Calculated properties

Calculations on the etch step *AlCl + *Cl → AlCl2(g) (the Al is an adatom, and takes Cl from the terrace) on Al(111) bearing 0.9 terrace Cl per nm² (surface unit cell of 1.10 nm²) with r2SCAN+rVV10 (remark: the saddle may be that of another motion) yield an aluminum-chlorine distance in the transition-state geometry, for the bond that forms of 3.68 Å and a lower bound on the imaginary frequency of the transition state of 38 1/cm. Calculations on the etch step *AlCl2 + Cl2(g) → *AlCl2-Cl + Cl (on 1 Al and 1 N) (Cl2 splitting its Cl-Cl bond; once the site has reacted with 2 Cl2) on AlN(101̄0) at zero adsorbate coverage (surface unit cell of 0.93 nm²) with r2SCAN+rVV10 (remark: the saddle covers only a later part of the step) yield an aluminum-chlorine distance in the transition-state geometry, for the bond that forms of 2.69 Å, a Cl-Cl distance at the transition state, a bond that the reaction breaks of 4.53 Å and a lower bound on the imaginary frequency of the transition state of 32 1/cm. Calculations on the etch step *AlCl2 + *Cl → AlCl3(g) (the Al is an adatom, and takes Cl from the terrace) on (110) surface of RuAl with 6.0 terrace Cl per nm² (surface unit cell of 1.00 nm²) with r2SCAN+rVV10 (remark: its electronic state is in doubt; r2SCAN+rVV10's magnetism here may be an artefact) yield an aluminum-chlorine distance in the transition-state geometry, for the bond that forms of 2.30 Å, a Ru–Cl distance at the saddle point, shorter of two bonds broken by the reaction of 3.18 Å, a Ru–Cl distance at the saddle point, longer of two bonds broken by the reaction of 3.37 Å and a lower bound on the imaginary frequency of the transition state of 21 1/cm. With r2SCAN+rVV10, we obtain for the reaction AlCl3 → AlCl2* + Cl* (dissociative adsorption) on unpassivated Rh(111) surface (surface cell area 0.99 nm²) (remark: r2SCAN+rVV10's magnetism here may be an artefact) a transition-state interatomic distance of the Al–Cl bond broken in the reaction of 2.53 Å and a lower bound on the imaginary frequency of the transition state of 86 1/cm. With r2SCAN+rVV10, we obtain for the etch step *AlCl2 + *Cl → AlCl3(g) (the Al is an adatom, and takes Cl from the terrace) on (110) surface of NiAl with 4.3 terrace Cl per nm² (surface unit cell of 0.92 nm²) an aluminum-chlorine distance in the transition-state geometry, for the bond that forms of 3.24 Å, a nickel-chlorine distance in the transition-state geometry, for the bond that breaks of 3.49 Å and a lower bound on the imaginary frequency of the transition state of 90 1/cm.